| Compound | Symmetry | Method | Result |
|---|---|---|---|
| TiRuAs | Ima2, no. 46 | r²SCAN | logarithmic volume derivative of the magnetic moment 2.42; bulk modulus under hydrostatic loading 201 GPa |
| Sc₂CoNi₂ | Immm, no. 71 | r²SCAN | highest spin moment in any atom-centred sphere 1.81 μB |
| Ca₂Pd₅Sb₂ | P4/mmm, no. 123 | r²SCAN | plasma frequency ωp 4.79 eV; Fermi-surface rms average of vF 7.46 ×10⁵ m/s; ρ·λ 16.9 ×10⁻¹⁶ Ω m²; minimum plasma frequency 4.69 eV; largest principal value of ωp 4.98 eV; resistivity–mean free path product along the best axis 16.3 ×10⁻¹⁶ Ω m² |
| LiSr₂Pt₂Al | Ibam, no. 72 | r²SCAN | R(450 nm) 37 %; R(550 nm) 60 %; R(633 nm) 62 %; R(650 nm) 62 % |